[r²SCAN + spin-orbit coupling] C₁₈H₁₃Br₃N₂O (space group #2): spin splitting of the valence band = 0.00 meV, valence-band spin-splitting strength α_v = 0.00 eV Å, conduction-band spin splitting = 0.00 meV, spin-splitting parameter α of the conduction band = 0.00 eV Å
[r²SCAN + spin-orbit coupling] Ca₅Sn₂P₆ (space group #55): spin splitting of the valence band = 0.00 meV, valence-band spin-splitting strength α_v = 0.00 eV Å, conduction-band spin splitting = 0.00 meV, spin-splitting parameter α of the conduction band = 0.00 eV Å
[r²SCAN + spin-orbit coupling] Sb₂O₂Se (space group #139): spin splitting of the valence band = 0.00 meV, valence-band spin-splitting strength α_v = 0.00 eV Å, conduction-band spin splitting = 0.00 meV, spin-splitting parameter α of the conduction band = 0.00 eV Å
[r²SCAN + spin-orbit coupling] Y₄N₂Te₂S (space group #12): spin splitting of the valence band = 0.00 meV, valence-band spin-splitting strength α_v = 0.00 eV Å, conduction-band spin splitting = 0.00 meV, spin-splitting parameter α of the conduction band = 0.00 eV Å
[r²SCAN + spin-orbit coupling] Ta2CoRhSn2 (space group Pm): spin splitting of the valence band = 0.00 meV, valence-band spin-splitting strength α_v = 0.08 eV Å, conduction-band spin splitting = 0.00 meV, spin-splitting parameter α of the conduction band = 0.07 eV Å
[r²SCAN + spin-orbit coupling] BPSe₄ (space group #16): spin splitting of the valence band = 0.00 meV, conduction-band spin splitting = 0.00 meV, spin-splitting parameter α of the conduction band = 0.09 eV Å
[r²SCAN + spin-orbit coupling] CsCuC₂ (space group #131): spin splitting of the valence band = 0.00 meV, valence-band spin-splitting strength α_v = 0.00 eV Å, conduction-band spin splitting = 0.00 meV, spin-splitting parameter α of the conduction band = 0.00 eV Å
[r²SCAN + spin-orbit coupling] CsScP₂S₇ (space group #5): spin splitting of the valence band = 0.00 meV, conduction-band spin splitting = 0.00 meV
[r²SCAN + spin-orbit coupling] C₁₈H₂₄F₁₂N₈NiP₂ (space group #2): spin splitting of the valence band = 0.00 meV, valence-band spin-splitting strength α_v = 0.00 eV Å, conduction-band spin splitting = 0.00 meV, spin-splitting parameter α of the conduction band = 0.00 eV Å
[r²SCAN + spin-orbit coupling] K3TaO4 (space group Fmm2): spin splitting of the valence band = 0.00 meV, conduction-band spin splitting = 0.00 meV
[r²SCAN + spin-orbit coupling] Rb₂CdCl₃F (space group #71): spin splitting of the valence band = 0.00 meV, valence-band spin-splitting strength α_v = 0.00 eV Å, conduction-band spin splitting = 0.00 meV, spin-splitting parameter α of the conduction band = 0.00 eV Å
[r²SCAN + spin-orbit coupling] scheelite-type NaIO4 (space group I41/a): spin splitting of the valence band = 0.00 meV, valence-band spin-splitting strength α_v = 0.00 eV Å, conduction-band spin splitting = 0.00 meV, spin-splitting parameter α of the conduction band = 0.00 eV Å
[r²SCAN + spin-orbit coupling] BaSrYNbO₆ (space group #16): spin splitting of the valence band = 0.00 meV, conduction-band spin splitting = 0.00 meV
[r²SCAN + spin-orbit coupling] K₅Hf₂F₁₃ (space group #12): spin splitting of the valence band = 0.00 meV, valence-band spin-splitting strength α_v = 0.00 eV Å, conduction-band spin splitting = 0.00 meV, spin-splitting parameter α of the conduction band = 0.00 eV Å
[r²SCAN + spin-orbit coupling] RbTl₂PaF₈ (space group #119): spin splitting of the valence band = 5 meV, conduction-band spin splitting = 0.00 meV
[r²SCAN + spin-orbit coupling] FrK₄Cl₅ (space group #71): spin splitting of the valence band = 0.00 meV, valence-band spin-splitting strength α_v = 0.00 eV Å, conduction-band spin splitting = 0.00 meV, spin-splitting parameter α of the conduction band = 0.00 eV Å
[r²SCAN + spin-orbit coupling] Cs2HfI6 (space group Fm-3m): spin splitting of the valence band = 0.00 meV, valence-band spin-splitting strength α_v = 0.00 eV Å, conduction-band spin splitting = 0.00 meV, spin-splitting parameter α of the conduction band = 0.00 eV Å
[r²SCAN + spin-orbit coupling] C₁₀H₁₂Br₄O (space group #4): spin splitting of the valence band = 0.00 meV, conduction-band spin splitting = 4 meV
[r²SCAN + spin-orbit coupling] Ca₂GeSe₃ (space group #71): spin splitting of the valence band = 0.00 meV, valence-band spin-splitting strength α_v = 0.00 eV Å, conduction-band spin splitting = 0.00 meV, spin-splitting parameter α of the conduction band = 0.00 eV Å
[r²SCAN + spin-orbit coupling] MgSeO3 (space group Pnma): spin splitting of the valence band = 0.00 meV, valence-band spin-splitting strength α_v = 0.00 eV Å, conduction-band spin splitting = 0.00 meV, spin-splitting parameter α of the conduction band = 0.00 eV Å
[r²SCAN + spin-orbit coupling] anti-B-sesquioxide-type Mg3N2 (space group C2/m): spin splitting of the valence band = 0.00 meV, valence-band spin-splitting strength α_v = 0.00 eV Å, conduction-band spin splitting = 0.00 meV, spin-splitting parameter α of the conduction band = 0.00 eV Å
[r²SCAN + spin-orbit coupling] Ca₃Cu₂Zn₂As₄ (space group #164): spin splitting of the valence band = 0.00 meV, valence-band spin-splitting strength α_v = 0.00 eV Å, conduction-band spin splitting = 0.00 meV, spin-splitting parameter α of the conduction band = 0.00 eV Å
[r²SCAN + spin-orbit coupling] Zn2GeSiN4 (space group I-4): spin splitting of the valence band = 10 meV, conduction-band spin splitting = 0.00 meV
[r²SCAN + spin-orbit coupling] K₃PdH₃ (space group #136): spin splitting of the valence band = 0.00 meV, valence-band spin-splitting strength α_v = 0.00 eV Å, conduction-band spin splitting = 0.00 meV, spin-splitting parameter α of the conduction band = 0.00 eV Å
[r²SCAN + spin-orbit coupling] InGeBr₃ (space group #63): spin splitting of the valence band = 0.00 meV, valence-band spin-splitting strength α_v = 0.00 eV Å, conduction-band spin splitting = 0.00 meV, spin-splitting parameter α of the conduction band = 0.00 eV Å
[r²SCAN + spin-orbit coupling] Rb₂KGaBi₂ (space group #72): spin splitting of the valence band = 0.00 meV, valence-band spin-splitting strength α_v = 0.00 eV Å, conduction-band spin splitting = 0.00 meV, spin-splitting parameter α of the conduction band = 0.00 eV Å
[r²SCAN + spin-orbit coupling] RbLuMgS₃ (space group #63): spin splitting of the valence band = 0.00 meV, valence-band spin-splitting strength α_v = 0.00 eV Å, conduction-band spin splitting = 0.00 meV, spin-splitting parameter α of the conduction band = 0.00 eV Å
[r²SCAN + spin-orbit coupling] Bi₃SeBr₇ (space group #156): spin splitting of the valence band = 9 meV, conduction-band spin splitting = 28 meV, spin-splitting parameter α of the conduction band = 0.45 eV Å
[r²SCAN + spin-orbit coupling] Cu₂HfS₃ (space group #11): spin splitting of the valence band = 0.00 meV, valence-band spin-splitting strength α_v = 0.00 eV Å, conduction-band spin splitting = 0.00 meV, spin-splitting parameter α of the conduction band = 0.00 eV Å
[r²SCAN + spin-orbit coupling] BaLu₂O₄ (space group #227): spin splitting of the valence band = 0.00 meV, valence-band spin-splitting strength α_v = 0.00 eV Å, conduction-band spin splitting = 0.00 meV, spin-splitting parameter α of the conduction band = 0.00 eV Å
[r²SCAN + spin-orbit coupling] C₆H₁₁N₃O₃ (space group #4): spin splitting of the valence band = 0.00 meV, conduction-band spin splitting = 0.00 meV
[r²SCAN + spin-orbit coupling] C₁₃H₁₅N₃O₂ (space group #11): spin splitting of the valence band = 0.00 meV, valence-band spin-splitting strength α_v = 0.00 eV Å, conduction-band spin splitting = 0.00 meV, spin-splitting parameter α of the conduction band = 0.00 eV Å